First-principles data

r2SCAN gives monoclinic CoCuS$_4$ in P2$_1$/c a volume of 15.0 Å3/atom.
HSE06 predicts that Ba2PaSbO6 in R3 has a calculated minimum direct band gap of 3.51 eV.
HSE06 predicts that orthorhombic MoNbCsO$_6$ in Ima2 has a volume of 15.9 Å3/atom.
optB86b-vdW predicts that tetragonal Cu$_2$Ca$_3$O$_4$Cl$_2$ in I4/mmm has a volume of 14.2 Å3/atom.
r2SCAN gives Zr3NiO in Cmcm an α$_{sol}$ (flat surface) of 44 %, a plasmonic FOM (−Re ε/Im ε) at 633 nm of 0.08, a R(633 nm) of 57 % and a visible light transmittance of a film 10 nm thick of 25 %.
r2SCAN+rVV10 gives Na2Ca3Al2F14 in I213 (remark: without LO-TO splitting) a top zone-centre optical mode of 644 cm^-1.
anisotropic Eliashberg theory in PBEsol predicts that Tl5Se3 in R-3m has a superconducting critical temperature T$_c$ (anisotropic Migdal–Eliashberg) of 0.9 K.
r2SCAN gives triclinic Sc$_{16}$O$_{21}$ in P-1 a formation energy from the elements of -3.61 eV atom⁻¹.
r2SCAN+U predicts that ilmenite-type manganese metastannate has a magnetic moment of 0.00 μ_B/atom.
r2SCAN+rVV10 gives monoclinic CdSb$_2$S$_3$I$_2$ in C2/m a calculated smallest direct bandgap minus fundamental bandgap of an isolated layer of 0.00 eV, a single-layer E$_{vac}$ − E$_{VBM}$ (E$_{vac}$ − E$_F$ for a metal) of 5.81 eV, a vacuum-level shift from one side of a freestanding layer to the other of 0.00 eV, a calculated band gap shift of the free-standing single layer relative to the bulk of -0.13 eV and an areal magnetization of an isolated monolayer of 0 μB per nm².
HSE06 predicts that trigonal GaGeSbO$_6$ in P312 has a formation energy from the elements of -1.56 eV atom⁻¹.
As measured, TlBiS2 (R-3m) has a band gap of 0.4 eV. HSE06 predicts that rhombohedral TlBiS$_2$ (thallium bismuth disulfide) in R3m has a calculated minimum direct band gap of 1.01 eV.
r2SCAN predicts that tetragonal Tc$_2$YSi$_2$ in I4/mmm has a ρ of 6.63 g cm⁻³, an energy above the convex hull of competing phases of 54 meV atom⁻¹, an atomisation energy per atom of 5.85 eV atom⁻¹ and a Fermi-level density of states of 0.87 per eV per atom.
r2SCAN predicts that rhombohedral LaOCl (lanthanum oxide chloride) in R-3m has a magnetic moment of 0.00 μ_B/atom.
HSE06+D3 predicts that monoclinic InMg$_2$NaCl$_6$ in P2$_1$/m has a calculated E$_g$ of 4.35 eV.
PBEsol predicts that tetragonal Hg$_4$Pd$_5$Sb in P4/mmm has a ρ of 13.97 g cm⁻³ and a Fermi-level density of states of 0.37 per eV per atom.